Relaxed structures from a DFT study of Mn substituting for Al at the coincidence interface of Al-terminated θ-CuAl2(001) with two sheets of graphene

They can include metastable forms and reference structures, such as a clean host or a free molecule. Learned potentials proposed many of the starting structures, and made any amorphous part.

A periodic cell (Al63Cu32Mn, net moment 3.7 μB), relaxed in r2SCAN+rVV10:
96
Lattice="11.9776 0 0 0 11.9776 0 0 0 9.5793" pbc="T T T"
Cu 3.006 2.965 1.186
Cu 8.953 2.992 1.182
Cu 5.949 5.977 1.181
Cu 11.923 6.027 1.186
Cu 2.956 8.97 1.18
Cu 8.94 8.984 1.182
Cu 5.965 11.962 1.181
Cu 11.948 11.975 1.183
Al 1.986 5.005 2.337
Al 3.931 0.943 2.38
Al 9.903 0.947 2.38
Al 6.926 2.033 2.383
Al 0.943 2.067 2.357
Al 5.021 3.937 2.385
Al 11.024 3.964 2.357
Al 8 5.033 2.374
Al 3.898 6.919 2.384
Al 9.901 6.951 2.381
Al 0.917 8.042 2.385
Al 6.907 8.022 2.381
Al 5.002 9.93 2.379
Al 10.989 9.947 2.384
Al 2.011 11.022 2.375
Al 8.002 11.022 2.379
Cu 11.957 0.025 3.573
Cu 2.985 2.992 3.579
Cu 8.982 3.004 3.572
Cu 5.959 5.985 3.577
Cu 11.95 6.004 3.579
Cu 2.965 8.981 3.576
Cu 8.953 8.984 3.577
Cu 5.965 11.973 3.576
Al 2.021 0.964 4.773
Al 8.01 0.96 4.771
Al 5.026 2.038 4.774
Al 11.025 2.07 4.771
Al 6.929 3.947 4.772
Al 0.962 3.982 4.776
Al 3.918 5.035 4.774
Al 9.922 5.044 4.773
Al 2.013 6.94 4.774
Al 7.999 6.941 4.777
Al 5.004 8.023 4.775
Al 10.997 8.045 4.774
Al 6.91 9.931 4.772
Al 0.927 9.951 4.772
Al 3.919 11.022 4.773
Al 9.913 11.033 4.772
Cu 11.959 0.025 5.972
Cu 2.983 2.993 5.971
Cu 8.981 3.004 5.971
Cu 5.96 5.984 5.97
Cu 11.951 6.004 5.97
Cu 2.964 8.981 5.97
Cu 8.952 8.986 5.971
Cu 5.966 11.971 5.969
Al 3.93 0.94 7.164
Al 9.903 0.948 7.163
Al 6.927 2.032 7.16
Al 0.941 2.066 7.192
Al 5.02 3.938 7.163
Al 11.024 3.963 7.191
Al 1.983 5.005 7.217
Al 7.999 5.033 7.173
Al 3.9 6.921 7.162
Al 9.899 6.952 7.166
Al 0.917 8.041 7.163
Al 6.908 8.02 7.168
Al 5.003 9.927 7.167
Al 10.991 9.947 7.162
Al 2.01 11.021 7.17
Al 8.002 11.023 7.167
Cu 3.008 2.963 8.362
Cu 8.954 2.991 8.361
Cu 5.946 5.977 8.368
Cu 11.919 6.028 8.362
Cu 2.958 8.969 8.366
Cu 8.943 8.985 8.365
Cu 5.963 11.963 8.365
Cu 11.947 11.975 8.361
Al 2.008 0.967 9.564
Al 8.001 0.952 9.563
Al 5.032 2.025 9.566
Al 10.979 2.022 9.562
Mn 0.881 3.903 9.568
Al 6.919 3.943 9.563
Al 3.893 5.006 9.565
Al 9.924 5.03 9.561
Al 1.984 6.916 9.563
Al 7.994 6.934 9.561
Al 4.997 8.017 9.562
Al 10.983 8.053 9.563
Al 0.922 9.941 9.562
Al 6.906 9.927 9.562
Al 3.914 11.018 9.562
Al 9.908 11.022 9.563

A periodic cell (Al59C80Cu30Mn, net moment 3.8 μB), relaxed in r2SCAN+rVV10 with the first 58 atoms held:
170
Lattice="5.9905 5.9905 0 -11.981 5.9905 0 -0.4196 -0.4196 19.7198" pbc="T T T"
C -1.664 1.918 14.944
C -3.055 2.309 14.935
C 0.729 2.502 14.941
C -0.66 2.914 14.92
C -5.859 3.106 14.927
C -7.25 3.51 14.918
C -1.061 4.307 14.917
C -2.451 4.716 14.936
C -7.655 4.902 14.927
C -9.041 5.315 14.938
C -0.06 5.302 14.94
C -5.254 5.507 14.93
C 3.722 5.499 14.941
C 2.335 5.91 14.925
C -2.864 6.102 14.932
C -4.254 6.506 14.918
C -9.45 6.704 14.92
C -10.842 7.105 14.925
C 1.934 7.302 14.92
C -8.452 7.706 14.935
C 0.545 7.71 14.938
C -4.659 7.897 14.932
C -6.044 8.309 14.936
C -2.257 8.504 14.942
C -8.843 9.097 14.944
C -6.454 9.7 14.917
C -7.846 10.1 14.92
C -5.459 10.701 14.94
C -1.261 0.516 14.996
C 1.737 3.51 14.996
C -3.456 3.708 14.985
C -4.858 4.113 14.963
C 1.332 4.911 14.953
C -6.648 5.902 14.963
C -11.84 6.102 14.953
C -0.46 6.701 14.998
C -1.862 7.109 14.981
C -7.053 7.305 14.985
C -3.652 8.898 14.981
C -4.059 10.301 14.998
Cu -1.098 0.675 17.244
Cu 1.895 3.673 17.244
Cu -3.961 3.789 17.232
Cu -6.971 6.799 17.232
Cu -0.973 6.787 17.231
Cu -3.974 9.788 17.231
Al -3.086 1.701 18.49
Al -6.033 2.825 18.484
Al -0.11 2.755 18.494
Al -7.935 4.728 18.484
Al -1.942 4.727 18.487
Al 3.975 4.66 18.494
Al -10.982 5.792 18.486
Al -4.933 5.828 18.483
Al 1.022 5.769 18.486
Al -9.06 7.675 18.49
Al -3.03 7.73 18.478
Al -6.034 8.819 18.487
Al 1.446 2.108 1.109
Al -1.55 3.219 1.096
Al -5.633 5.129 1.095
Al 0.344 5.117 1.105
Al -8.619 6.225 1.11
Al -2.634 6.234 1.105
Al 3.328 6.215 1.109
Al -4.526 8.127 1.104
Al 1.455 8.132 1.111
Al -7.54 9.209 1.096
Al -1.537 9.222 1.099
Al -5.647 11.108 1.103
Cu -0.603 1.179 2.29
Cu -3.595 4.183 2.289
Cu 2.398 4.168 2.292
Cu -6.576 7.165 2.289
Cu -0.585 7.171 2.28
Cu -3.59 10.177 2.279
Al -2.622 2.161 3.478
Al -5.634 3.218 3.503
Al 0.377 3.209 3.481
Al -7.54 5.127 3.501
Al -1.54 5.145 3.465
Al 4.429 5.149 3.48
Al -10.546 6.224 3.463
Al -4.519 6.241 3.467
Al 1.454 6.206 3.465
Al -8.6 8.139 3.479
Al -2.586 8.175 3.507
Al -5.618 9.22 3.463
Cu -0.592 1.197 4.685
Cu -3.561 4.209 4.677
Cu 2.417 4.179 4.688
Cu -0.545 7.142 4.676
Cu -6.553 7.2 4.677
Cu -3.62 10.214 4.673
Al 1.473 2.134 5.847
Al -4.54 2.166 5.847
Al -1.519 3.248 5.841
Al -5.628 5.135 5.833
Al -8.596 6.218 5.844
Al 3.355 6.243 5.848
Al -2.6 6.266 5.833
Al -4.493 8.16 5.832
Al -7.511 9.239 5.843
Mn -1.514 9.251 5.821
Al 0.383 5.126 5.854
Al -5.637 11.145 5.85
Cu -0.582 1.202 7.139
Cu -3.555 4.21 7.121
Cu 2.423 4.188 7.142
Cu -6.551 7.207 7.123
Cu -0.547 7.173 7.141
Cu -3.589 10.212 7.138
Al -2.654 8.111 8.02
Al -2.651 2.141 8.1
Al -5.65 3.294 8.066
Al 0.336 3.273 8.1
Al -7.471 5.114 8.066
Al -1.493 5.125 8.107
Al 4.495 5.111 8.101
Al -10.484 6.276 8.11
Al -4.499 6.258 8.096
Al 1.519 6.275 8.107
Al -8.63 8.102 8.095
Al -5.634 9.271 8.107
C -1.145 0.591 11.623
C -2.537 0.994 11.62
C -0.142 1.594 11.621
C -2.942 2.387 11.612
C -4.336 2.792 11.612
C -0.546 2.986 11.618
C -1.938 3.391 11.612
C -7.135 3.586 11.623
C 1.85 3.586 11.623
C -8.528 3.99 11.616
C 0.457 3.99 11.619
C -4.74 4.185 11.621
C -6.132 4.589 11.628
C 2.854 4.589 11.621
C -2.344 4.783 11.607
C -3.737 5.188 11.615
C -8.932 5.382 11.609
C 0.053 5.383 11.612
C -10.326 5.787 11.608
C -1.339 5.787 11.606
C -6.536 5.981 11.621
C 2.451 5.981 11.617
C -7.929 6.385 11.611
C 1.057 6.386 11.607
C -4.14 6.581 11.618
C -5.533 6.984 11.615
C -10.73 7.181 11.618
C -1.744 7.181 11.615
C -3.137 7.584 11.62
C -8.334 7.779 11.612
C 0.652 7.78 11.609
C -9.727 8.184 11.621
C -0.741 8.184 11.616
C -5.938 8.378 11.607
C -7.33 8.783 11.612
C -3.54 8.977 11.615
C -4.934 9.382 11.606
C -7.735 10.175 11.619
C -5.339 10.775 11.613
C -6.731 11.179 11.62
Cu -1.04 0.733 19.617
Cu 1.953 3.731 19.618
Cu -4 3.768 19.608
Cu -6.992 6.761 19.607
Cu -1.001 6.762 19.605
Cu -3.998 9.76 19.605

A periodic cell (Al59C80Cu30Mn, net moment 3.8 μB), relaxed in r2SCAN+rVV10 with the first 58 atoms held:
170
Lattice="5.9905 5.9905 0 -11.981 5.9905 0 -0.4196 -0.4196 19.7198" pbc="T T T"
C -1.664 1.918 14.944
C -3.055 2.309 14.935
C 0.729 2.502 14.941
C -0.66 2.914 14.92
C -5.859 3.106 14.927
C -7.25 3.51 14.918
C -1.061 4.307 14.917
C -2.451 4.716 14.936
C -7.655 4.902 14.927
C -9.041 5.315 14.938
C -0.06 5.302 14.94
C -5.254 5.507 14.93
C 3.722 5.499 14.941
C 2.335 5.91 14.925
C -2.864 6.102 14.932
C -4.254 6.506 14.918
C -9.45 6.704 14.92
C -10.842 7.105 14.925
C 1.934 7.302 14.92
C -8.452 7.706 14.935
C 0.545 7.71 14.938
C -4.659 7.897 14.932
C -6.044 8.309 14.936
C -2.257 8.504 14.942
C -8.843 9.097 14.944
C -6.454 9.7 14.917
C -7.846 10.1 14.92
C -5.459 10.701 14.94
C -1.261 0.516 14.996
C 1.737 3.51 14.996
C -3.456 3.708 14.985
C -4.858 4.113 14.963
C 1.332 4.911 14.953
C -6.648 5.902 14.963
C -11.84 6.102 14.953
C -0.46 6.701 14.998
C -1.862 7.109 14.981
C -7.053 7.305 14.985
C -3.652 8.898 14.981
C -4.059 10.301 14.998
Cu -1.098 0.675 17.244
Cu 1.895 3.673 17.244
Cu -3.961 3.789 17.232
Cu -6.971 6.799 17.232
Cu -0.973 6.787 17.231
Cu -3.974 9.788 17.231
Al -3.086 1.701 18.49
Al -6.033 2.825 18.484
Al -0.11 2.755 18.494
Al -7.935 4.728 18.484
Al -1.942 4.727 18.487
Al 3.975 4.66 18.494
Al -10.982 5.792 18.486
Al -4.933 5.828 18.483
Al 1.022 5.769 18.486
Al -9.06 7.675 18.49
Al -3.03 7.73 18.478
Al -6.034 8.819 18.487
Al 1.437 2.1 1.109
Al -1.543 3.211 1.093
Al -5.625 5.138 1.08
Al 0.337 5.124 1.108
Al -8.624 6.22 1.109
Al -2.641 6.228 1.106
Al 3.319 6.208 1.11
Al -4.532 8.121 1.105
Al 1.449 8.128 1.111
Al -7.548 9.216 1.095
Al -1.529 9.23 1.114
Al -5.641 11.1 1.106
Cu -0.613 1.16 2.291
Cu -3.584 4.173 2.276
Cu 2.379 4.159 2.292
Cu -6.587 7.177 2.276
Cu -0.596 7.182 2.295
Cu -3.579 10.166 2.292
Al -2.633 2.124 3.464
Al -5.627 3.228 3.503
Al 0.353 3.188 3.481
Al -7.532 5.136 3.5
Al -1.561 5.127 3.467
Al 4.407 5.126 3.481
Al -10.556 6.187 3.48
Al -4.59 6.17 3.503
Al 1.416 6.197 3.482
Al -8.638 8.13 3.464
Al -2.658 8.104 3.47
Al -5.637 9.2 3.463
Cu -0.606 1.152 4.686
Cu -3.558 4.126 4.671
Cu 2.37 4.166 4.688
Cu -0.63 7.145 4.685
Cu -6.637 7.203 4.67
Cu -3.618 10.132 4.68
Al 1.439 2.103 5.848
Al -1.542 3.192 5.849
Mn -5.669 5.09 5.804
Al -8.632 6.184 5.844
Al -2.689 6.179 5.836
Al 3.321 6.213 5.848
Al -4.583 8.072 5.831
Al -7.569 9.217 5.848
Al -1.554 9.207 5.845
Al -5.66 11.088 5.843
Al -4.579 2.134 5.85
Al 0.325 5.106 5.85
Cu -0.607 1.157 7.139
Cu -3.591 4.125 7.136
Cu 2.377 4.165 7.142
Cu -0.635 7.139 7.135
Cu -6.64 7.17 7.133
Cu -3.626 10.127 7.125
Al -4.553 6.209 8.021
Al -2.686 2.071 8.11
Al 0.308 3.237 8.104
Al -5.706 3.254 8.067
Al -7.529 5.071 8.074
Al -1.543 5.065 8.106
Al 4.465 5.076 8.1
Al -10.519 6.206 8.101
Al 1.446 6.239 8.103
Al -8.704 8.067 8.101
Al -2.708 8.062 8.09
Al -5.688 9.212 8.107
C -1.177 0.51 11.624
C -2.569 0.913 11.62
C -0.174 1.514 11.621
C -2.974 2.307 11.61
C -4.368 2.712 11.61
C -0.578 2.906 11.617
C -1.971 3.31 11.61
C -7.167 3.505 11.626
C 1.818 3.505 11.623
C -8.56 3.909 11.62
C 0.425 3.91 11.619
C -4.772 4.105 11.618
C -6.164 4.508 11.626
C 2.822 4.508 11.621
C -2.376 4.703 11.606
C -3.768 5.108 11.613
C -8.964 5.302 11.611
C 0.021 5.302 11.614
C -10.358 5.707 11.61
C -1.371 5.707 11.607
C -6.568 5.901 11.617
C 2.418 5.901 11.618
C -7.961 6.305 11.61
C 1.025 6.305 11.609
C -4.172 6.5 11.617
C -5.565 6.904 11.612
C -10.763 7.101 11.619
C -1.776 7.1 11.618
C -3.169 7.504 11.621
C -8.366 7.699 11.611
C 0.619 7.699 11.611
C -9.759 8.104 11.621
C -0.773 8.104 11.619
C -5.97 8.297 11.607
C -7.363 8.702 11.611
C -3.572 8.897 11.618
C -4.966 9.301 11.608
C -7.767 10.095 11.619
C -5.371 10.694 11.615
C -6.763 11.098 11.621
Cu -1.042 0.728 19.617
Cu 1.948 3.728 19.619
Cu -3.996 3.762 19.601
Cu -6.998 6.765 19.6
Cu -1.007 6.765 19.613
Cu -3.995 9.754 19.612

A periodic cell (Al59C80Cu30Mn, net moment 3.9 μB), relaxed in r2SCAN+rVV10 with the first 58 atoms held:
170
Lattice="5.9905 5.9905 0 -11.981 5.9905 0 -0.4196 -0.4196 19.7198" pbc="T T T"
C -1.664 1.918 14.944
C -3.055 2.309 14.935
C 0.729 2.502 14.941
C -0.66 2.914 14.92
C -5.859 3.106 14.927
C -7.25 3.51 14.918
C -1.061 4.307 14.917
C -2.451 4.716 14.936
C -7.655 4.902 14.927
C -9.041 5.315 14.938
C -0.06 5.302 14.94
C -5.254 5.507 14.93
C 3.722 5.499 14.941
C 2.335 5.91 14.925
C -2.864 6.102 14.932
C -4.254 6.506 14.918
C -9.45 6.704 14.92
C -10.842 7.105 14.925
C 1.934 7.302 14.92
C -8.452 7.706 14.935
C 0.545 7.71 14.938
C -4.659 7.897 14.932
C -6.044 8.309 14.936
C -2.257 8.504 14.942
C -8.843 9.097 14.944
C -6.454 9.7 14.917
C -7.846 10.1 14.92
C -5.459 10.701 14.94
C -1.261 0.516 14.996
C 1.737 3.51 14.996
C -3.456 3.708 14.985
C -4.858 4.113 14.963
C 1.332 4.911 14.953
C -6.648 5.902 14.963
C -11.84 6.102 14.953
C -0.46 6.701 14.998
C -1.862 7.109 14.981
C -7.053 7.305 14.985
C -3.652 8.898 14.981
C -4.059 10.301 14.998
Cu -1.098 0.675 17.244
Cu 1.895 3.673 17.244
Cu -3.961 3.789 17.232
Cu -6.971 6.799 17.232
Cu -0.973 6.787 17.231
Cu -3.974 9.788 17.231
Al -3.086 1.701 18.49
Al -6.033 2.825 18.484
Al -0.11 2.755 18.494
Al -7.935 4.728 18.484
Al -1.942 4.727 18.487
Al 3.975 4.66 18.494
Al -10.982 5.792 18.486
Al -4.933 5.828 18.483
Al 1.022 5.769 18.486
Al -9.06 7.675 18.49
Al -3.03 7.73 18.478
Al -6.034 8.819 18.487
Al 1.44 2.111 1.116
Al -1.54 3.21 1.097
Al -5.626 5.131 1.083
Al 0.34 5.122 1.103
Al -8.626 6.233 1.105
Al -2.637 6.24 1.097
Al 3.341 6.2 1.124
Al -4.534 8.134 1.111
Al 1.47 8.12 1.096
Al -7.547 9.208 1.093
Al -1.535 9.231 1.102
Al -5.645 11.101 1.118
Cu -0.6 1.159 2.307
Cu -3.575 4.181 2.274
Cu 2.39 4.166 2.293
Cu -6.577 7.173 2.277
Cu -0.583 7.181 2.277
Cu -3.595 10.176 2.294
Al -2.609 2.146 3.478
Al -5.605 3.221 3.459
Al 0.372 3.212 3.485
Al -7.533 5.148 3.465
Al 4.431 5.118 3.523
Al -1.544 5.15 3.46
Al -10.513 6.238 3.483
Al -4.533 6.21 3.451
Al 1.442 6.217 3.463
Al -8.579 8.169 3.52
Al -2.617 8.153 3.468
Al -5.635 9.21 3.505
Cu -0.566 1.2 4.703
Cu -3.565 4.18 4.663
Cu 2.367 4.218 4.694
Cu -6.534 7.14 4.674
Cu -0.587 7.191 4.664
Cu -3.558 10.194 4.683
Al -4.508 2.126 5.818
Al -1.519 3.248 5.843
Al -5.603 5.117 5.83
Al 0.347 5.158 5.847
Al -2.635 6.244 5.815
Al -8.59 6.265 5.84
Al -4.539 8.152 5.843
Mn -7.505 9.246 5.836
Al -1.512 9.238 5.832
Al 1.49 2.169 5.867
Al 3.389 6.206 5.874
Al -5.62 11.122 5.855
Cu -3.566 4.183 7.102
Cu -6.531 7.162 7.139
Cu -0.584 7.196 7.104
Cu -3.54 10.193 7.13
Cu -0.56 1.22 7.163
Cu 2.397 4.22 7.173
Al -8.632 8.1 8.041
Al -2.662 2.12 8.092
Al -5.606 3.231 8.099
Al 0.291 3.347 8.096
Al -7.438 5.088 8.086
Al 4.541 5.083 8.078
Al -1.562 5.179 8.121
Al -10.476 6.247 8.121
Al -4.473 6.245 8.091
Al 1.469 6.285 8.114
Al -2.653 8.105 8.074
Al -5.621 9.256 8.086
C -1.214 0.537 11.62
C -2.606 0.941 11.616
C -0.211 1.541 11.617
C -3.011 2.334 11.61
C -4.405 2.739 11.611
C -0.615 2.933 11.613
C -2.008 3.338 11.609
C -7.205 3.533 11.626
C 1.781 3.533 11.617
C -8.597 3.937 11.619
C 0.388 3.937 11.614
C -4.809 4.132 11.62
C -6.202 4.536 11.628
C 2.785 4.536 11.616
C -2.413 4.73 11.607
C -3.806 5.135 11.615
C -9.002 5.33 11.61
C -0.016 5.33 11.611
C -10.395 5.734 11.609
C -1.409 5.734 11.608
C -6.606 5.928 11.619
C 2.381 5.928 11.612
C -7.999 6.333 11.61
C 0.987 6.333 11.606
C -4.21 6.528 11.619
C -5.603 6.932 11.615
C -10.8 7.128 11.613
C -1.814 7.128 11.619
C -3.206 7.532 11.624
C -8.403 7.726 11.608
C 0.582 7.727 11.61
C -9.796 8.131 11.615
C -0.81 8.131 11.619
C -6.007 8.325 11.609
C -7.4 8.73 11.609
C -3.61 8.924 11.62
C -5.003 9.329 11.611
C -7.804 10.122 11.615
C -5.408 10.722 11.617
C -6.8 11.126 11.619
Cu -1.038 0.728 19.623
Cu 1.95 3.733 19.618
Cu -3.994 3.768 19.602
Cu -6.99 6.762 19.601
Cu -1.003 6.765 19.606
Cu -3.999 9.758 19.613

A periodic cell (Al59C80Cu30Mn, net moment 3.8 μB), relaxed in r2SCAN+rVV10 with the first 58 atoms held:
170
Lattice="5.9905 5.9905 0 -11.981 5.9905 0 -0.4196 -0.4196 19.7198" pbc="T T T"
C -1.664 1.918 14.944
C -3.055 2.309 14.935
C 0.729 2.502 14.941
C -0.66 2.914 14.92
C -5.859 3.106 14.927
C -7.25 3.51 14.918
C -1.061 4.307 14.917
C -2.451 4.716 14.936
C -7.655 4.902 14.927
C -9.041 5.315 14.938
C -0.06 5.302 14.94
C -5.254 5.507 14.93
C 3.722 5.499 14.941
C 2.335 5.91 14.925
C -2.864 6.102 14.932
C -4.254 6.506 14.918
C -9.45 6.704 14.92
C -10.842 7.105 14.925
C 1.934 7.302 14.92
C -8.452 7.706 14.935
C 0.545 7.71 14.938
C -4.659 7.897 14.932
C -6.044 8.309 14.936
C -2.257 8.504 14.942
C -8.843 9.097 14.944
C -6.454 9.7 14.917
C -7.846 10.1 14.92
C -5.459 10.701 14.94
C -1.261 0.516 14.996
C 1.737 3.51 14.996
C -3.456 3.708 14.985
C -4.858 4.113 14.963
C 1.332 4.911 14.953
C -6.648 5.902 14.963
C -11.84 6.102 14.953
C -0.46 6.701 14.998
C -1.862 7.109 14.981
C -7.053 7.305 14.985
C -3.652 8.898 14.981
C -4.059 10.301 14.998
Cu -1.098 0.675 17.244
Cu 1.895 3.673 17.244
Cu -3.961 3.789 17.232
Cu -6.971 6.799 17.232
Cu -0.973 6.787 17.231
Cu -3.974 9.788 17.231
Al -3.086 1.701 18.49
Al -6.033 2.825 18.484
Al -0.11 2.755 18.494
Al -7.935 4.728 18.484
Al -1.942 4.727 18.487
Al 3.975 4.66 18.494
Al -10.982 5.792 18.486
Al -4.933 5.828 18.483
Al 1.022 5.769 18.486
Al -9.06 7.675 18.49
Al -3.03 7.73 18.478
Al -6.034 8.819 18.487
Al 1.433 2.111 1.11
Al -1.542 3.212 1.105
Al -5.625 5.132 1.093
Al 0.346 5.117 1.113
Al -8.632 6.232 1.084
Al -2.644 6.237 1.108
Al 3.332 6.201 1.117
Al -4.535 8.13 1.087
Al 1.46 8.122 1.099
Al -7.54 9.211 1.103
Al -1.53 9.223 1.112
Al -5.639 11.1 1.113
Cu -0.603 1.163 2.3
Cu -3.581 4.182 2.287
Cu 2.393 4.158 2.301
Cu -6.585 7.169 2.269
Cu -0.593 7.168 2.291
Cu -3.581 10.173 2.273
Al -2.617 2.125 3.476
Al -5.607 3.201 3.478
Al 0.381 3.183 3.505
Al -7.536 5.132 3.452
Al -1.537 5.123 3.476
Al 4.447 5.106 3.485
Al -10.538 6.203 3.469
Al -4.548 6.221 3.485
Al 1.452 6.188 3.479
Al -8.615 8.124 3.469
Al -2.638 8.131 3.491
Al -5.585 9.168 3.503
Cu -0.58 1.145 4.704
Cu -3.571 4.15 4.671
Cu 2.423 4.153 4.705
Cu -6.609 7.133 4.659
Cu -0.569 7.155 4.676
Cu -3.548 10.19 4.663
Al -4.509 2.1 5.837
Al -1.524 3.209 5.844
Al -5.621 5.121 5.826
Al -8.621 6.212 5.839
Al -2.63 6.209 5.827
Mn -4.496 8.076 5.791
Al -7.488 9.172 5.838
Al -1.537 9.199 5.835
Al -5.591 11.067 5.841
Al 1.461 2.114 5.882
Al 0.366 5.109 5.851
Al 3.375 6.188 5.877
Cu -3.574 4.143 7.114
Cu -6.58 7.124 7.119
Cu -0.564 7.156 7.124
Cu -3.541 10.156 7.123
Cu -0.566 1.151 7.165
Cu 2.426 4.147 7.167
Al -5.571 9.149 8.046
Al -2.654 2.082 8.102
Al -5.652 3.247 8.081
Al 0.268 3.31 8.083
Al 4.563 5.006 8.087
Al -7.492 5.087 8.107
Al -1.584 5.163 8.147
Al -10.462 6.213 8.113
Al -4.49 6.229 8.055
Al 1.503 6.236 8.106
Al -8.627 8.056 8.111
Al -2.666 8.055 8.052
C -1.267 0.611 11.619
C -2.659 1.014 11.618
C 1.128 1.211 11.614
C -0.264 1.615 11.618
C 2.131 2.214 11.616
C -3.064 2.407 11.612
C -4.458 2.813 11.611
C -0.668 3.007 11.618
C -2.061 3.411 11.613
C -7.258 3.606 11.626
C 1.728 3.606 11.62
C -8.65 4.01 11.62
C 0.335 4.011 11.619
C -4.862 4.205 11.62
C 4.124 4.205 11.612
C -6.255 4.609 11.628
C 2.732 4.609 11.617
C -2.466 4.804 11.61
C -3.859 5.209 11.616
C 5.128 5.209 11.613
C -9.054 5.403 11.611
C -0.069 5.403 11.615
C -10.448 5.808 11.606
C -1.462 5.808 11.61
C -6.658 6.002 11.62
C 2.328 6.002 11.615
C -8.051 6.406 11.611
C 0.935 6.406 11.609
C -4.263 6.601 11.621
C -5.655 7.005 11.616
C -1.867 7.201 11.62
C -3.259 7.605 11.625
C -8.456 7.8 11.608
C 0.529 7.8 11.61
C -0.863 8.204 11.619
C -6.06 8.398 11.607
C -7.452 8.803 11.608
C -3.663 8.997 11.62
C -5.056 9.402 11.608
C -5.461 10.795 11.61
Cu -1.041 0.729 19.619
Cu 1.953 3.729 19.62
Cu -3.995 3.768 19.61
Cu -6.996 6.761 19.597
Cu -1.006 6.76 19.614
Cu -3.994 9.757 19.602

A periodic cell (Al59C80Cu30Mn, net moment 3.9 μB), relaxed in r2SCAN+rVV10 with the first 58 atoms held:
170
Lattice="5.9905 5.9905 0 -11.981 5.9905 0 -0.4196 -0.4196 19.7198" pbc="T T T"
C -1.664 1.918 14.944
C -3.055 2.309 14.935
C 0.729 2.502 14.941
C -0.66 2.914 14.92
C -5.859 3.106 14.927
C -7.25 3.51 14.918
C -1.061 4.307 14.917
C -2.451 4.716 14.936
C -7.655 4.902 14.927
C -9.041 5.315 14.938
C -0.06 5.302 14.94
C -5.254 5.507 14.93
C 3.722 5.499 14.941
C 2.335 5.91 14.925
C -2.864 6.102 14.932
C -4.254 6.506 14.918
C -9.45 6.704 14.92
C -10.842 7.105 14.925
C 1.934 7.302 14.92
C -8.452 7.706 14.935
C 0.545 7.71 14.938
C -4.659 7.897 14.932
C -6.044 8.309 14.936
C -2.257 8.504 14.942
C -8.843 9.097 14.944
C -6.454 9.7 14.917
C -7.846 10.1 14.92
C -5.459 10.701 14.94
C -1.261 0.516 14.996
C 1.737 3.51 14.996
C -3.456 3.708 14.985
C -4.858 4.113 14.963
C 1.332 4.911 14.953
C -6.648 5.902 14.963
C -11.84 6.102 14.953
C -0.46 6.701 14.998
C -1.862 7.109 14.981
C -7.053 7.305 14.985
C -3.652 8.898 14.981
C -4.059 10.301 14.998
Cu -1.098 0.675 17.244
Cu 1.895 3.673 17.244
Cu -3.961 3.789 17.232
Cu -6.971 6.799 17.232
Cu -0.973 6.787 17.231
Cu -3.974 9.788 17.231
Al -3.086 1.701 18.49
Al -6.033 2.825 18.484
Al -0.11 2.755 18.494
Al -7.935 4.728 18.484
Al -1.942 4.727 18.487
Al 3.975 4.66 18.494
Al -10.982 5.792 18.486
Al -4.933 5.828 18.483
Al 1.022 5.769 18.486
Al -9.06 7.675 18.49
Al -3.03 7.73 18.478
Al -6.034 8.819 18.487
Al 1.433 2.104 1.118
Al -1.548 3.216 1.095
Al -5.633 5.137 1.083
Al 0.346 5.114 1.105
Al -8.633 6.226 1.104
Al -2.647 6.232 1.096
Al 3.334 6.195 1.123
Al -4.541 8.129 1.111
Al 1.461 8.112 1.095
Al -7.54 9.216 1.108
Al -1.53 9.224 1.1
Al -5.639 11.108 1.103
Cu -0.612 1.169 2.294
Cu -3.595 4.172 2.274
Cu 2.398 4.156 2.306
Cu -6.589 7.183 2.29
Cu -0.595 7.162 2.277
Cu -3.587 10.165 2.282
Al -2.647 2.135 3.463
Al -5.629 3.199 3.458
Al 0.349 3.192 3.485
Al -7.555 5.129 3.466
Al -1.567 5.128 3.459
Al 4.436 5.127 3.523
Al -10.588 6.166 3.522
Al -4.571 6.199 3.464
Al 1.428 6.182 3.478
Al -8.653 8.097 3.481
Al -2.63 8.119 3.454
Al -5.628 9.22 3.506
Cu -0.65 1.202 4.697
Cu 2.365 4.138 4.7
Cu -3.611 4.166 4.661
Cu -6.615 7.143 4.679
Cu -0.605 7.15 4.664
Cu -3.56 10.116 4.679
Al -4.544 2.096 5.817
Al -1.577 3.226 5.848
Al -5.662 5.095 5.822
Al 0.322 5.104 5.841
Al -8.678 6.18 5.842
Al -2.671 6.213 5.813
Al -4.576 8.121 5.845
Al -7.544 9.204 5.848
Al -1.539 9.182 5.841
Mn -5.658 11.083 5.846
Al 1.401 2.086 5.867
Al 3.351 6.175 5.874
Cu -3.616 4.157 7.098
Cu -6.618 7.125 7.124
Cu -0.614 7.15 7.105
Cu -0.646 1.183 7.178
Cu 2.356 4.141 7.157
Cu -3.58 10.112 7.15
Al -10.505 6.223 8.047
Al -2.731 2.089 8.102
Al -5.638 3.194 8.101
Al 0.232 3.294 8.095
Al -7.49 5.031 8.086
Al 4.479 5.032 8.079
Al -1.602 5.145 8.12
Al -4.548 6.205 8.082
Al 1.434 6.223 8.103
Al -2.693 8.035 8.085
Al -8.661 8.077 8.119
Al -5.682 9.205 8.085
C -1.218 0.549 11.619
C -2.61 0.953 11.616
C -0.215 1.553 11.617
C -3.015 2.346 11.609
C -4.409 2.751 11.611
C -0.619 2.945 11.614
C -2.012 3.35 11.61
C -7.209 3.545 11.628
C 1.777 3.545 11.62
C -8.601 3.949 11.62
C 0.384 3.949 11.617
C -4.813 4.144 11.621
C -6.205 4.548 11.63
C 2.781 4.548 11.619
C -2.417 4.742 11.608
C -3.81 5.147 11.617
C -9.005 5.342 11.611
C -0.02 5.341 11.613
C -10.399 5.747 11.607
C -1.413 5.746 11.61
C -6.609 5.94 11.622
C 2.378 5.94 11.614
C -8.002 6.345 11.612
C 0.984 6.345 11.608
C -4.214 6.54 11.622
C -5.606 6.944 11.618
C -10.803 7.14 11.614
C -1.818 7.14 11.621
C -3.21 7.544 11.626
C -8.407 7.738 11.612
C 0.578 7.739 11.611
C -9.8 8.143 11.618
C -0.814 8.143 11.621
C -6.011 8.337 11.612
C -7.403 8.742 11.615
C -3.614 8.936 11.621
C -5.007 9.341 11.611
C -7.808 10.134 11.619
C -5.412 10.734 11.613
C -6.804 11.138 11.618
Cu -1.045 0.731 19.617
Cu 1.953 3.727 19.624
Cu -3.999 3.764 19.601
Cu -6.997 6.766 19.607
Cu -1.006 6.761 19.606
Cu -3.996 9.752 19.606
